DFT results

An O atom (bonded to 3 Zn; 2.57 Å from the defect) at interstitial H (charge -1; as H on metal; nearest metals Zn at 1.7 Å, Zn at 1.9 Å, Zn at 2.3 Å, Zn at 2.8 Å and Zn at 3.0 Å) in amorphous Ga-Zn-O with Ga:Zn = 1:1 was studied in HSE06 on r2SCAN geometries (remark: such values missed their lab check; a learned potential made the glass; usually not the lowest form at this charge; includes a lasting rearrangement of the glass), where its quadrupole coupling C_Q of ¹⁷O equals 4.17 MHz.
Within r2SCAN with semicore states, an O atom (bonded to 1 In and 3 Zn at 1.89 to 2.11 Å) in InGaZnO4 quenched into the amorphous state at 270 K ps⁻¹ (defect-free, quenched sample 7) (remark: such values missed their lab check; a learned potential made the glass) is found to have a quadrupole coupling C_Q of ¹⁷O of -2.11 MHz.